Relaxed structures from a DFT study of Hf on Si's site next to interstitial Na in SiO2 (P3221)

They can include metastable forms and reference structures, such as a clean host or a free molecule. Learned potentials proposed many of the starting structures, and made any amorphous part.

A periodic cell (HfNaO96Si47, charge +1), relaxed in HSE06:
145
Lattice="-12.4556 4.3147 0 -2.4911 -12.9442 0 7.4733 4.3147 10.9336" pbc="T T T"
Si -13.649 -6.398 0.019
Si -11.168 -2.063 0.031
Si -6.126 -2.071 0.05
O -2.329 -6.645 0.427
Na -2.426 -4.396 0.566
O -12.088 2.768 0.608
O -4.726 -10.399 0.663
O -12.241 -6.092 0.734
O -7.289 -6.1 0.671
O -7.135 2.567 0.656
O -9.76 -1.819 0.756
O -4.726 -1.713 0.787
O -4.87 -7.079 0.966
O -2.268 -11.174 1.133
O -9.758 -6.882 1.079
O -12.246 -2.611 1.11
O -7.234 -2.474 1.144
O -2.162 -2.246 1.143
O -4.694 1.774 1.077
O -9.625 1.933 1.113
Si -1.295 -6.876 1.666
Si -6.198 -6.589 1.748
Si -11.076 2.18 1.736
Si -3.705 -10.905 1.806
Si -11.154 -6.583 1.819
Si -6.11 2.063 1.797
Si -8.66 -2.236 1.858
Si -3.616 -2.089 1.884
O -11.675 0.786 2.251
O -3.902 -3.602 2.421
O -1.646 -8.177 2.518
O -11.653 -7.932 2.538
O -1.481 -5.534 2.546
O -6.644 0.707 2.487
O -1.746 0.677 2.488
O -6.717 -7.841 2.593
O -9.102 -3.595 2.598
O -5.824 -5.364 2.723
O -10.966 -5.431 2.924
O -8.554 -1.04 2.93
O -5.972 3.191 2.942
O -3.606 -9.808 2.986
O 1.451 -1.106 2.973
O -3.565 -1.048 3.092
Si -4.908 -4.307 3.506
Hf -0.362 -4.307 3.579
Si -7.571 0.03 3.624
Si -2.629 -8.737 3.678
Si -7.633 -8.592 3.681
Si -10.062 -4.333 3.665
Si -2.652 0.14 3.71
Si -10.072 4.322 3.673
O -5.82 -3.152 4.142
O -3.526 -7.559 4.309
O -3.624 1.272 4.304
O -8.649 -7.547 4.365
O -11.063 -3.281 4.363
O -1.375 -2.891 4.375
O -8.465 1.14 4.368
O 1.424 1.083 4.386
O -4.044 -5.028 4.66
O -6.645 -0.717 4.712
O -1.721 -9.374 4.84
O -9.144 -5.016 4.802
O -9.122 3.648 4.785
O -4.192 3.752 4.84
O 0.745 -5.123 4.901
O -1.728 -0.389 4.924
Si -6.107 -2.1 5.331
Si -3.624 -6.393 5.42
Si 1.316 -6.481 5.527
Si -8.693 -6.396 5.496
Si 1.277 2.206 5.531
Si -8.655 2.28 5.49
Si -3.704 2.365 5.494
Si -1.28 -1.805 5.558
O -7.232 -6.193 6.148
O -2.166 -6.161 6.087
O -9.668 -1.872 6.098
O -4.758 -1.766 6.142
O 0.224 -1.723 6.134
O 2.698 2.461 6.244
O -2.259 2.562 6.176
O -7.199 -2.769 6.315
O -7.268 2.56 6.259
O -4.707 -6.785 6.551
O 2.688 -2.515 6.556
O 0.208 1.736 6.641
O -4.751 1.886 6.625
O 0.297 -6.971 6.683
O -2.248 -2.282 6.75
O -7.24 6.115 6.652
Si -8.556 -2.435 7.11
Si -6.137 -6.555 7.269
Si -1.165 -6.636 7.28
Si -3.743 -2.168 7.325
Si 1.263 -2.248 7.254
Si -1.231 2.03 7.303
Si 3.784 2.028 7.348
Si -6.167 2.127 7.349
O -9.15 -3.748 7.825
O 0.754 -3.615 7.932
O -1.735 -7.977 7.957
O -4.179 -3.579 7.953
O -1.76 0.657 7.961
O 3.345 0.654 8.077
O -6.606 0.759 8.073
O -4.1 5.062 8.078
O -8.25 -1.322 8.217
O -1.066 -5.456 8.376
O -6.033 -5.373 8.357
O 1.406 -1.115 8.405
O -3.738 -1.035 8.472
O -1.09 3.159 8.45
O 3.903 3.179 8.475
O -6.036 3.31 8.454
Si 2.379 -8.601 9.025
Si -7.553 -0.133 9.014
Si -5.067 -4.306 9.081
Si -0.149 -4.323 9.068
Si 2.395 -0.09 9.139
Si -2.689 0.009 9.109
Si -0.112 4.255 9.111
Si -5.057 4.373 9.166
O 3.687 -3.531 9.582
O 1.489 -7.456 9.717
O -1.088 -3.222 9.773
O -3.561 1.168 9.796
O -6 -3.246 9.852
O -0.999 5.354 9.879
O 1.571 0.98 10.004
O -6.005 5.455 9.961
O -4.063 -5.027 10.11
O 0.891 3.535 10.15
O 5.875 3.749 10.141
O 0.803 -4.985 10.195
O 3.362 -0.938 10.158
O -6.687 -0.731 10.235
O -1.75 -0.711 10.205
O -4.208 3.642 10.323
Si 3.647 -2.437 10.739
Si 1.325 -6.346 10.881
Si -1.237 -2.075 10.894
Si 6.401 2.469 10.917
Si -1.086 6.602 10.895

A periodic cell (HfNaO96Si47, charge +1), relaxed in DD-r2SCAN (41.7% exact exchange):
145
Lattice="-12.2604 4.2471 0 -2.4521 -12.7414 0 7.3562 4.2471 10.7833" pbc="T T T"
Si -13.423 -6.279 0.025
Si -10.977 -2.005 0.041
Si -1.043 -1.795 0.003
Si -6.015 -2.003 0.062
O -2.244 -6.53 0.395
O -4.609 -10.242 0.632
O -7.112 -6.015 0.627
Na -2.364 -4.32 0.586
O -6.986 2.514 0.638
O -11.855 2.724 0.587
O -12.001 -6.002 0.693
O -9.554 -1.782 0.714
O -4.605 -1.665 0.756
O -4.728 -6.982 1.018
O -9.548 -6.757 1.129
O -12.011 -2.553 1.145
O -4.579 1.75 1.122
O -9.437 1.872 1.14
O -2.188 -11.01 1.159
O -7.07 -2.445 1.175
O -2.086 -2.208 1.183
Si -1.261 -6.791 1.651
Si -6.083 -6.517 1.74
Si -10.892 2.109 1.725
Si -3.632 -10.76 1.791
Si -10.969 -6.502 1.81
Si -8.509 -2.232 1.839
Si -6.007 2.004 1.8
Si -3.546 -2.057 1.878
O -11.522 0.727 2.194
O -3.863 -3.562 2.375
O -6.552 0.646 2.447
O -1.732 0.627 2.44
O -1.634 -8.103 2.452
O -11.493 -7.855 2.472
O -6.642 -7.773 2.527
O -8.991 -3.594 2.519
O -1.49 -5.494 2.564
O -5.758 -5.319 2.745
O -10.843 -5.386 2.944
O -8.436 -1.08 2.944
O -3.568 -9.696 2.987
O 1.411 -1.142 2.976
O -5.922 3.102 2.964
O -3.536 -1.048 3.097
Si -4.851 -4.236 3.475
Si -2.603 -8.606 3.633
Si -7.549 -8.457 3.647
Si -9.944 -4.259 3.621
Hf -0.381 -4.245 3.563
Si -7.477 0.017 3.597
Si -9.938 4.246 3.63
Si -2.628 0.145 3.677
O -5.756 -3.075 4.078
O -3.483 -7.409 4.219
O -3.578 1.295 4.233
O -8.534 -7.375 4.285
O -10.917 -3.163 4.259
O -1.383 -2.806 4.307
O -8.365 1.149 4.285
O 1.377 1.097 4.3
O -3.984 -4.91 4.637
O -6.565 -0.678 4.715
O -1.704 -9.192 4.812
O -9.04 -4.885 4.786
O -8.998 3.626 4.764
O -4.157 3.732 4.823
O 0.748 -4.975 4.909
O -1.713 -0.343 4.9
Si -3.548 -6.278 5.35
Si -5.989 -2.051 5.286
Si -8.545 -6.259 5.434
Si -8.505 2.26 5.425
Si -3.63 2.356 5.436
Si 1.323 -6.348 5.461
Si -1.241 -1.752 5.498
Si 1.273 2.187 5.463
O -7.075 -6.064 6.034
O -2.081 -6.069 5.976
O -9.453 -1.866 5.984
O -4.617 -1.738 6.036
O 0.268 -1.695 6.025
O 2.705 2.418 6.133
O -7.098 2.516 6.135
O -2.177 2.541 6.073
O -7.017 -2.731 6.312
O -4.591 -6.686 6.494
O 2.695 -2.476 6.521
O 0.345 -6.864 6.624
O 0.248 1.706 6.593
O -4.622 1.854 6.588
O -7.073 6.022 6.613
O -2.156 -2.247 6.709
Si -8.404 -2.434 7.039
Si -1.123 -6.557 7.185
Si -6.028 -6.47 7.171
Si -3.655 -2.161 7.241
Si 1.257 -2.233 7.168
Si -1.199 1.984 7.215
Si 3.742 1.971 7.261
Si -6.056 2.066 7.257
O -9.033 -3.74 7.706
O -1.711 -7.897 7.818
O -4.115 -3.569 7.823
O 0.721 -3.591 7.811
O -1.757 0.621 7.834
O 3.285 0.593 7.937
O -6.526 0.693 7.92
O -4.074 4.942 7.922
O -8.171 -1.35 8.177
O -1.067 -5.411 8.301
O -5.943 -5.338 8.294
O 1.357 -1.13 8.334
O -3.69 -1.064 8.403
O -1.088 3.079 8.38
O 3.817 3.086 8.411
O -5.974 3.215 8.384
Si 2.31 -8.472 8.921
Si -7.464 -0.139 8.904
Si -0.174 -4.258 8.96
Si -5.005 -4.237 8.971
Si 2.337 -0.087 9.026
Si -2.667 0.009 9.001
Si -0.133 4.202 8.993
Si -5.006 4.304 9.043
O 3.61 -3.437 9.436
O 1.429 -7.313 9.57
O -1.107 -3.147 9.627
O -5.937 -3.15 9.674
O -3.535 1.175 9.65
O -1.011 5.338 9.687
O 1.531 1.027 9.823
O -5.933 5.402 9.808
O -4.026 -4.887 10.052
O 0.768 -4.873 10.104
O 3.283 -0.889 10.077
O -6.605 -0.681 10.14
O -1.728 -0.661 10.111
O 0.844 3.546 10.078
O 5.759 3.732 10.055
O -4.151 3.621 10.208
Si 3.607 -2.381 10.611
Si 1.312 -6.23 10.75
Si -1.198 -2.022 10.76
Si -1.062 6.522 10.762

A periodic cell (HfNaO96Si47, charge +1), relaxed in r2SCAN:
145
Lattice="-12.2978 4.2601 0 -2.4596 -12.7802 0 7.3787 4.2601 10.8319" pbc="T T T"
Si -13.458 -6.292 0.02
Si -11.004 -2.004 0.036
Si -1.041 -1.789 0.003
Si -6.031 -1.991 0.055
O -2.219 -6.539 0.377
O -4.597 -10.264 0.615
O -7.101 -6.03 0.607
Na -2.35 -4.328 0.598
O -6.982 2.526 0.619
O -11.867 2.736 0.575
O -12.009 -6.016 0.667
O -9.554 -1.774 0.686
O -4.594 -1.65 0.728
O -4.704 -7.006 1.064
O -2.168 -11.056 1.183
O -9.547 -6.783 1.164
O -12.017 -2.568 1.174
O -7.064 -2.465 1.198
O -2.072 -2.215 1.211
O -4.567 1.744 1.155
O -9.439 1.866 1.169
Si -1.251 -6.82 1.662
Si -10.918 2.103 1.738
Si -3.635 -10.801 1.799
Si -6.095 -6.551 1.756
Si -10.998 -6.531 1.818
Si -8.529 -2.251 1.841
Si -6.023 1.997 1.811
Si -3.56 -2.064 1.885
O -11.552 0.699 2.191
O -1.633 -8.157 2.446
O -3.897 -3.586 2.369
O -6.577 0.615 2.438
O -1.738 0.605 2.434
O -11.533 -7.909 2.46
O -6.666 -7.839 2.512
O -9.028 -3.638 2.495
O -1.505 -5.524 2.599
O -5.814 -5.352 2.797
O -3.597 -9.739 3.019
O -10.909 -5.418 2.981
O 1.392 -1.164 3.011
O -8.483 -1.109 2.98
O -5.971 3.09 3.003
O -3.575 -1.058 3.126
Si -4.891 -4.243 3.498
Si -2.62 -8.628 3.649
Si -9.99 -4.271 3.631
Hf -0.378 -4.264 3.583
Si -7.515 0.013 3.614
Si -9.982 4.26 3.645
Si -7.585 -8.49 3.664
Si -2.643 0.143 3.693
O -5.81 -3.065 4.086
O -3.513 -7.41 4.209
O -3.604 1.311 4.24
O -8.577 -7.378 4.281
O -10.969 -3.145 4.251
O -1.4 -2.814 4.304
O 1.36 1.123 4.295
O -8.422 1.169 4.273
O -4.006 -4.891 4.683
O -9.074 -4.872 4.821
O -6.597 -0.649 4.77
O -9.035 3.666 4.808
O -1.715 -9.188 4.858
O -1.715 -0.333 4.931
O -4.178 3.763 4.866
O 0.769 -4.95 4.953
Si -6.004 -2.041 5.322
Si -3.554 -6.284 5.369
Si -8.528 2.275 5.444
Si 1.339 -6.351 5.482
Si -8.564 -6.264 5.454
Si -1.235 -1.762 5.516
Si 1.284 2.209 5.487
Si -3.635 2.369 5.465
O -7.07 -6.063 6.036
O -2.063 -6.073 5.979
O -9.451 -1.865 5.989
O -4.597 -1.727 6.042
O 0.297 -1.7 6.026
O 2.742 2.442 6.136
O -7.09 2.53 6.127
O -2.158 2.562 6.085
O -7.005 -2.738 6.387
O -4.58 -6.721 6.541
O 2.732 -2.497 6.573
O 0.276 1.705 6.644
O -4.61 1.842 6.643
O 0.37 -6.886 6.665
O -7.065 6.031 6.661
O -2.132 -2.279 6.751
Si -8.428 -2.45 7.082
Si -1.121 -6.582 7.212
Si -6.04 -6.501 7.199
Si 1.268 -2.253 7.199
Si -1.194 1.984 7.249
Si -3.653 -2.184 7.269
Si 3.763 1.967 7.29
Si -6.073 2.056 7.284
O -9.07 -3.782 7.722
O -1.719 -7.944 7.827
O -4.131 -3.613 7.829
O 0.722 -3.631 7.828
O -1.76 0.6 7.854
O 3.294 0.565 7.943
O -6.562 0.661 7.923
O -4.096 4.924 7.924
O -8.245 -1.375 8.258
O -5.978 -5.381 8.357
O -1.093 -5.441 8.358
O 1.336 -1.148 8.387
O -1.112 3.077 8.44
O -6.021 3.204 8.437
O -3.706 -1.093 8.458
O 3.813 3.073 8.474
Si -7.507 -0.142 8.948
Si 2.305 -8.5 8.964
Si -5.029 -4.251 9.009
Si -0.185 -4.271 9.003
Si -2.68 0.007 9.043
Si -0.147 4.226 9.03
Si 2.331 -0.084 9.061
Si -5.036 4.314 9.074
O 3.599 -3.427 9.472
O 1.407 -7.324 9.596
O -5.98 -3.143 9.687
O -1.134 -3.14 9.652
O -3.571 1.189 9.671
O -1.043 5.384 9.698
O 1.509 1.058 9.83
O -5.973 5.435 9.829
O -4.041 -4.863 10.127
O 3.285 -0.865 10.146
O 0.836 3.6 10.149
O 5.778 3.777 10.123
O 0.764 -4.865 10.174
O -6.628 -0.658 10.201
O -1.73 -0.633 10.184
O -4.171 3.654 10.267
Si 3.627 -2.374 10.668
Si 1.319 -6.243 10.802
Si -1.193 -2.019 10.812
Si -1.061 6.556 10.81
